Rb5AgTe3 (space group P-62m), on the lattice of K5AgTe3 / GGA-PBEsol / mean nearest-neighbour distance 3.152 Å / mean distance between the Rb site and its first-shell neighbors 3.562 Å
HfMoN2 (space group P-6m2), +1.5% biaxial strain in the (0001) plane, other dimensions held / GGA-PBEsol / mean nearest-neighbour distance 2.202 Å / shortest center-to-vertex distance in the Hf coordination polyhedron 2.270 Å / longest Hf bond length in the first coordination shell 2.270 Å
GaAl2NP2 (space group Imm2), on the lattice of GaAl2NAs2 / GGA-PBE / mean nearest-neighbour distance 2.138 Å / average distance from the P site to its 4 nearest neighbors 2.427 Å
ZnGeI4, sheet / GGA-PBEsol / mean nearest-neighbour distance 2.861 Å / thickness between the outermost atoms 3.402 Å / a 4.090 Å / lattice parameter b 7.152 Å / average distance from the Zn site to its 6 nearest neighbors 2.841 Å
CoPdGe2 (space group P21), on the lattice of RuPdGe2 / GGA-PBEsol / mean nearest-neighbour distance 2.387 Å / average distance from the Co site to its 13 nearest neighbors 2.777 Å
monoclinic Sr2ZnWO6, +1.5% biaxial strain in the (001) plane, other dimensions held / GGA-PBE / mean nearest-neighbour distance 2.088 Å / shortest center-to-vertex distance in the W coordination polyhedron 1.943 Å / longest W bond length in the first coordination shell 1.948 Å
ZrTi2MoN4 (space group R3m), +2.25% shear strain between [0001] and [1-100] / GGA-PBE / mean nearest-neighbour distance 2.148 Å / shortest center-to-vertex distance in the Zr coordination polyhedron 2.233 Å / longest Zr bond length in the first coordination shell 2.274 Å
VTiGe2 (space group Pmmn), on the lattice of HfTiGe2 / GGA-PBE / mean nearest-neighbour distance 2.678 Å / average distance from the V site to its 12 nearest neighbors 2.961 Å
ordered Zn0.75Cd0.25O (space group Cm), on the lattice of Zn3GeO4 / rev-vdW-DF2 / mean nearest-neighbour distance 2.004 Å / average distance from the Cd site to its 2 nearest neighbors 2.207 Å
NiSb3 (space group Im-3), -1.5% biaxial strain in the (110) plane, other dimensions held / GGA-PBE / mean nearest-neighbour distance 2.560 Å / shortest center-to-vertex distance in the Ni coordination polyhedron 2.555 Å / longest Ni bond length in the first coordination shell 2.573 Å
HfTiN2 (space group P3m1), +1% uniaxial strain along [1-100], other dimensions held / GGA-PBEsol / mean nearest-neighbour distance 2.170 Å / shortest center-to-vertex distance in the N coordination polyhedron 2.127 Å / longest N bond length in the first coordination shell 2.246 Å
rutile (TiO2), +1% biaxial strain in the (001) plane, other dimensions held / GGA-PBEsol / mean nearest-neighbour distance 1.949 Å / shortest center-to-vertex distance in the O coordination polyhedron 1.949 Å / longest O bond length in the first coordination shell 2.002 Å
InAgAu2Sn2 (space group Immm), on the lattice of InCuAu2Sn2 / GGA-PBEsol / mean nearest-neighbour distance 2.806 Å / average distance from the Ag site to its 8 nearest neighbors 2.786 Å
ordered RbBr0.5Cl0.5 (space group P4/mmm), on the lattice of Cs2BrCl / GGA-PBEsol / mean nearest-neighbour distance 3.602 Å / average distance from the Rb site to its 8 nearest neighbors 3.602 Å
TaNbAsP (space group Imm2), +1% biaxial strain in the (100) plane, other dimensions held / GGA-PBE / mean nearest-neighbour distance 2.577 Å / shortest center-to-vertex distance in the Ta coordination polyhedron 2.586 Å / longest Ta bond length in the first coordination shell 2.650 Å
ilmenite NiTiO3, +2.4% biaxial strain in the (0001) plane, other dimensions held / GGA-PBE / mean nearest-neighbour distance 1.944 Å / shortest center-to-vertex distance in the O coordination polyhedron 1.903 Å / longest O bond length in the first coordination shell 2.152 Å
Ti4C3N (space group R-3m), +2.4% biaxial strain in the (0001) plane, other dimensions held / GGA-PBEsol / mean nearest-neighbour distance 2.155 Å / shortest center-to-vertex distance in the N coordination polyhedron 2.184 Å / longest N bond length in the first coordination shell 2.184 Å
RbBe2BO3F2 (space group R32), on the lattice of CsBe2BO3F2 / GGA-PBEsol / mean nearest-neighbour distance 1.629 Å / average distance from the Rb site to its 6 nearest neighbors 2.937 Å
CuAl3 (space group I4/mmm), on the lattice of AgAl3 / GGA-PBEsol / mean nearest-neighbour distance 2.854 Å / average distance from the Cu site to its 12 nearest neighbors 2.854 Å
PbSnO3 (space group Amm2), -3% uniaxial strain along [001], other dimensions held / GGA-PBE / mean nearest-neighbour distance 2.108 Å / shortest center-to-vertex distance in the Sn coordination polyhedron 2.020 Å / longest Sn bond length in the first coordination shell 2.095 Å
Cs2MnS2 (space group Ibam), +2% uniaxial strain along [001], other dimensions held / GGA-PBE / mean nearest-neighbour distance 2.910 Å / shortest center-to-vertex distance in the S coordination polyhedron 2.464 Å / longest S bond length in the first coordination shell 2.464 Å
Cd5ZnTe6 (space group P3m1), +2.25% biaxial strain in the (11-20) plane, other dimensions held / LDA / mean nearest-neighbour distance 2.773 Å / shortest center-to-vertex distance in the Zn coordination polyhedron 2.657 Å / longest Zn bond length in the first coordination shell 2.751 Å
BaAlBO3F2 (space group P-62c), +1.5% uniaxial strain along [0001], other dimensions held / r²SCAN / mean nearest-neighbour distance 1.732 Å / shortest center-to-vertex distance in the O coordination polyhedron 1.374 Å / longest O bond length in the first coordination shell 1.374 Å
Li3Cu5O4 (space group C2), on the lattice of In3Cu5O4 / r²SCAN / mean nearest-neighbour distance 1.838 Å / mean distance between the Li site and its first-shell neighbors 2.254 Å